Task: estimate the rev-vdW-DF2 result for Mo(C₆H₆)₂ adsorbed on the Mo(321) surface (remark: this method missed its lab check on binding energies; an adsorbate's ring lies on the surface, and has nearly left its metal).
Answer: harmonic free energy of adsorption at 10 Pa (200 °C) -4.16 eV, harmonic free energy of adsorption at 10 Pa (300 °C) -3.89 eV and harmonic free energy of adsorption at 10 Pa (400 °C) -3.63 eV

Task: estimate the optB88-vdW//rev-vdW-DF2 result for Al(C2H5)2(EtCp) adsorbed on Al-terminated NiAl(100) (remark: the same calculation in rev-vdW-DF2 missed its lab check on binding energies; an adsorbate's ring lies on the surface, and has nearly left its metal; some starts fell apart, so it may be short-lived).
Answer: harmonic free energy of adsorption at 10 Pa (200 °C) -1.45 eV, harmonic free energy of adsorption at 10 Pa (300 °C) -1.11 eV and harmonic free energy of adsorption at 10 Pa (400 °C) -0.77 eV

Q: What does rev-vdW-DF2 give for BH₂OC(CF₃)(CHC(CF₃)(O)) adsorbed on the Rh(100) surface (remark: this method missed its lab check on binding energies; a lower, chelated state may have been missed; some starts fell apart, so it may be short-lived)?
A: The harmonic free energy of adsorption at 10 Pa (200 °C) is -1.25 eV, the harmonic free energy of adsorption at 10 Pa (300 °C) is -0.95 eV and the harmonic free energy of adsorption at 10 Pa (400 °C) is -0.66 eV.

Task: estimate the RPBE//rev-vdW-DF2 result for AlHCl2 adsorbed on Al/Ru-terminated RuAl(110) (remark: the same calculation in rev-vdW-DF2 missed its lab check on binding energies; some starts fell apart, so it may be short-lived).
Answer: harmonic free energy of adsorption at 10 Pa (200 °C) -0.87 eV, harmonic free energy of adsorption at 10 Pa (300 °C) -0.61 eV and harmonic free energy of adsorption at 10 Pa (400 °C) -0.36 eV

Task: estimate the r²SCAN+rVV10//rev-vdW-DF2 result for SiFI3 adsorbed on Si-terminated HfSi(210) (axes b < c < a) (remark: the same calculation in rev-vdW-DF2 missed its lab check on binding energies; an adsorbate has partly split; some starts fell apart, so it may be short-lived).
Answer: harmonic free energy of adsorption at 10 Pa (200 °C) -1.35 eV, harmonic free energy of adsorption at 10 Pa (300 °C) -1.10 eV and harmonic free energy of adsorption at 10 Pa (400 °C) -0.85 eV

Q: What does rev-vdW-DF2 give for the CH₂CO adsorbate on a Ni/Si-terminated NiSi(010) slab (bulk axes b < a < c) (remark: this method missed its lab check on binding energies)?
A: The harmonic free energy of adsorption at 10 Pa (200 °C) is -1.13 eV, the harmonic free energy of adsorption at 10 Pa (300 °C) is -0.84 eV and the harmonic free energy of adsorption at 10 Pa (400 °C) is -0.56 eV.

Task: estimate the RPBE//rev-vdW-DF2 result for CO adsorbed on the ZrAl₃(110) surface, D0₂₃ structure, Al-terminated (remark: the same calculation in rev-vdW-DF2 missed its lab check on binding energies).
Answer: harmonic free energy of adsorption at 10 Pa (200 °C) 0.48 eV, harmonic free energy of adsorption at 10 Pa (300 °C) 0.71 eV and harmonic free energy of adsorption at 10 Pa (400 °C) 0.93 eV

Q: What does RPBE//rev-vdW-DF2 give for surface-bound Al(N(CH₃)₂)3 on Ni₂Al₃(101̄1) with aluminum termination (remark: the same calculation in rev-vdW-DF2 missed its lab check on binding energies)?
A: The harmonic free energy of adsorption at 10 Pa (200 °C) is -0.06 eV, the harmonic free energy of adsorption at 10 Pa (300 °C) is 0.25 eV and the harmonic free energy of adsorption at 10 Pa (400 °C) is 0.55 eV.